First-principles data

hybrid DFT (HSE06) gives a defect pair of titanium replacing zirconium and an oxygen interstitial in m-zirconia (remark: the host may rearrange around Ti_Zr–O_i(-3)) a pairing energy (energy cost of separating the pair) for EF at the CBM of -0.11 eV.

hybrid DFT (HSE06) gives a defect pair of nitrogen replacing oxygen and a copper interstitial in α-quartz silica in P3_221, No. 154 (remark: the host may rearrange around N_O–Cu_i(-2); the host may rearrange around Cu_i(-1)) a pairing energy (energy cost of separating the pair) for (N_O–Cu_i)[2−] formed from N_O[−] + Cu_i[−] of 0.40 eV.

hybrid DFT (HSE06) predicts that a defect pair of fluorine replacing oxygen and magnesium replacing hafnium in ferroelectric orthorhombic hafnium oxide (remark: the host may rearrange around Mg_Hf(0)) has a pairing energy (energy cost of separating the pair) for neutral defects of 5.10 eV.

hybrid DFT (HSE06) gives a defect pair of sulfur replacing nitrogen and a missing nitrogen atom in α-gallium nitride a pairing energy (energy cost of separating the pair) for (S_N–v_N)[2+] formed from S_N[+] + v_N[+] of -0.18 eV, a pairing energy (energy cost of separating the pair) for (S_N–v_N)[+] formed from S_N[+] + v_N[0] of 0.53 eV and a pairing energy (energy cost of separating the pair) for (S_N–v_N)[0] formed from S_N[+] + v_N[−] of 1.21 eV.